We ran optB88-vdW//r²SCAN+rVV10 on the reaction SiH3(NiPr2) → SiH2(NiPr2)* + H* (SiH3(NiPr2) = (diisopropylamino)silane) at a full inhibitor layer of aniline (bound by aniline → C6H6N* + ½ H2; 2.0 per nm²), less one molecule per cell, on clean (110) surface of tungsten (1.48 nm² periodic slab model) (remark: not checked against measurements; other bonds change too) and found that its apparent barrier (transition state vs. separated reactants) is -3.55 eV and its energy change of reaction from isolated reactants to adsorbed products is -3.88 eV.